DFT results

Si(111), with one H on each top Si atom, then modified (H replaced by Br: 2.6 per nm²), recoil ejection of Br from the surface, kick along the outward normal to the Br atom, which has 1 Br-Si bond to the surface and is outermost, 1.15 nm² cell at 0 K, one trajectory after a recoil of 4.817 eV | r2SCAN molecular dynamics | F_restoring on Br at t = 16.19 fs 2.31 eV/Å | F_restoring on Br at t = 33.79 fs 2.20 eV/Å | F_restoring on Br at t = 55.79 fs 1.86 eV/Å | F_restoring on Br at t = 82.19 fs 1.28 eV/Å | F_restoring on Br at t = 117.39 fs 0.35 eV/Å
initially bare Cu(111), then modified (added Br: 6.1 per nm²), recoil ejection of Br from the surface, kick along the outward normal to the Br atom, which has 3 Br-Cu bonds to the surface and is outermost, 0.66 nm² cell at 0 K, one trajectory after a recoil of 3.639 eV | r2SCAN molecular dynamics | F_restoring on Br at t = 17.52 fs 1.63 eV/Å | F_restoring on Br at t = 38.69 fs 1.64 eV/Å | F_restoring on Br at t = 64.34 fs 1.23 eV/Å | F_restoring on Br at t = 90.43 fs 0.84 eV/Å | F_restoring on Br at t = 126.15 fs 0.41 eV/Å